Computed values

When gaseous ZrF(OH)3 is calculated with PBE0-D3(BJ), the dipole moment μ is 3.18 D, the HOMO eigenvalue is -9.07 eV, the calculated HOMO-LUMO separation is 8.53 eV, the ZPE is 101.0 kJ/mol, the standard molar entropy at 298 K is 386 J/(mol K) and the strongest IR band position (harmonic) is 4015 cm^-1. We ran r²SCAN+rVV10//rev-vdW-DF2 on atomic N adsorbed on Cu(111) (remark: the same calculation in rev-vdW-DF2 missed its lab check) and found that its reaction energy of formation from gaseous NH3 and gaseous H2 is 2.09 eV. We ran r²SCAN on HfO2 [#14] (baddeleyite phase, a < b < c, β = 100°, equibiaxial tensile strain in the (010) plane, relaxed along the plane normal) and found that its dilatation (V − V0)/V0 at ε_biaxial = 0.8% is 0.9 %, its dilatation (V − V0)/V0 at ε_biaxial = 2% is 2.2 %, its dilatation (V − V0)/V0 at ε_biaxial = 3% is 3.4 % and its dilatation (V − V0)/V0 at ε_biaxial = 4% is 4.6 %. When an O atom (bonded to 2 Si at 1.62 to 1.72 Å and 1 Mo at 2.42 Å; 2.3 Å into the amorphous SiO2 from the electrode's outer plane) in a stack of Mo(110)/a-SiO2/Mo(110) stack with 1.8 extra O atoms per nm² is calculated with PBEsol ΔSCF on r²SCAN geometries (remark: atoms' shifts narrowly missed their lab check; one small model of the interface; the stack has a lower, rebuilt form; the shift's zero is unsure by a few tenths of an eV), the EB − ⟨EB⟩ for O 1s (average taken in amorphous SiO2, 3–5.5 Å from the metal) is -0.03 eV, the initial-state shift of the oxygen 1s binding energy from its average in the amorphous SiO2 at distances of 3 to 5.5 Å from the metal is 0.83 eV and the final-state contribution to the O 1s core-level shift relative to the mean line in amorphous SiO2 3 to 5.5 Å from the metal is -0.86 eV. When a single Cu adatom on Mo(110) with Cr in a quarter of its top layer is calculated with GGA-PBEsol (remark: the added element's arrangement is assumed), the closest Cr separation at the energetically most favourable adsorption site is 2.36 angstrom, the had at the global-minimum site (zero at the clean surface's outermost atom) is 1.71 angstrom, the net Bader charge at the lowest-energy adsorption site is -0.30 e and the absolute Hirshfeld spin moment of the adatom at its most stable site is 0.00 Bohr magnetons. We ran scalar-relativistic r²SCAN on the iron–tin neutral-atom pair in isolation (lowest electronic state found, unrestricted calculation) and found that its N↑ − N↓ at 0.8 Å separation is 2, its N↑ − N↓ at 0.9 Å separation is 2, its N↑ − N↓ at 1 Å separation is 4, its N↑ − N↓ at 1.1 Å separation is 2, its N↑ − N↓ at 1.2 Å separation is 0.00 and its N↑ − N↓ at 1.3 Å separation is 0.00. We ran r²SCAN+rVV10 on the reaction CoCp2 → Co(C5H5)* + C5H5* (CoCp2 = bis(cyclopentadienyl)cobalt) on clean Ru(0001) surface (simulation cell cross-section 1.01 nm²) (remark: an unconfirmed saddle) and found that its lower bound on the magnitude of the imaginary vibrational frequency at the transition state is 34 cm^-1. When the reaction HCl(g) → HCl(surface, split or whole) on Si(100) slab with HCl uptake of 6.8 molecules per square nanometre, built from the bare p(2×2) surface with buckled dimers (1.18 nm^2 surface supercell) is calculated with rev-vdW-DF2//r²SCAN+rVV10 (remark: r2SCAN+rVV10 missed its lab check on metals; a rebuilt layer, which a real surface needn't reach), the average reaction energy from zero to this coverage is -1.74 eV and the average ΔE of reaction over the coverage range from 5.1 per nm² to the present coverage is -0.67 eV.